Computed values

With PET-OMat-S (machine-learned potential), we obtain for B2Al3N5 [Imm2] an incompressibility of 237 GPa.
Calculations on BaIrPtGa₂ [#129] with PET-OMat-S (machine-learned potential) yield an incompressibility of 78 GPa.
With MACE-MPA-0 (machine-learned potential), we obtain for Ca₂HfO₄ [#55] an incompressibility of 129 GPa.
With vdW-DF3-opt2, we obtain for AlGaBi₂O₈ [#71] an incompressibility of 168 GPa.
Calculations on Pt₈Ag₃PdGe₄ [#8] with PET-OMAD-S (machine-learned potential) yield an incompressibility of 168 GPa.
With PET-OMAD-S (machine-learned potential), we obtain for Nb₃W₂Mo [#99] an incompressibility of 207 GPa.
Calculations on TiCu₈ [#139] with EAM (force field) yield an incompressibility of 85 GPa.
Calculations on YTlSSe [#186] with SevenNet-0 (machine-learned potential) yield an incompressibility of 40 GPa.